First-principles data

Formula & Case & Theory & Remark & Result \\
\hline
protonolysis reaction Ti(CH$_3$)Cl$_3$(g) + CH$_3$OH(g) → Ti(CH$_3$O)Cl$_3$(g) + CH$_4$(g) & - & ωB97M-V//ωB97X-D3(BJ) & - & Eckart tunnelling correction κ for the highest-energy TS at 100 °C 3.5; Eckart tunnelling correction κ for the highest-energy TS at 200 °C 2.1; Eckart tunnelling correction κ for the highest-energy TS at 300 °C 1.6; Eckart tunnelling correction κ for the highest-energy TS at 400 °C 1.4 \\
cubic CdTe & Cl at an interstitial site (Cl$_\text{i}$) & DD-RSH-CAM & a lower state may be missing; this method missed its lab check & most positive stable charge state 1 e; minimum stable charge state -1 e \\
β-SiC & Al-vacancy pair (AlSi–VC), 3C polytype, charge 0, spin 1/2, about Cs symmetry, nucleus: C with 4 Si at 1.88 to 1.90 Å, 1.9 Å from the atom with the most spin & PBEsol on HSE06 geometries & another electronic state than HSE06's & ¹³C isotropic hyperfine parameter a$_{iso}$ 24.2 MHz; dipolar part of the ¹³C hyperfine interaction, (A∥ − A$_{iso}$)/2 0.20 MHz; ∫(ρ↑ − ρ↓) dV over the atom's Voronoi cell 0.007 electrons \\
the reaction C2* → 2 C* on Al-terminated NiAl(100) & - & rev-vdW-DF2 & the saddle has no imaginary mode on a rigid slab & transition-state C–C bond length for the bond being broken 1.65 Å; Bader charge on the adsorbate in the transition state (net) -3.48 e; zero-point vibrational energy correction to the forward reaction barrier -0.08 eV \\